Calculated properties

At the AM05 level, RbNaAg4Au2S4 (C2/m) (remark: doubtful: it includes the strain energy of another functional's geometry) shows an enthalpy of mixing ΔH_mix from the C2/m end members RbAg2AuS2 and NaAg2AuS2 of 5.135 meV/atom.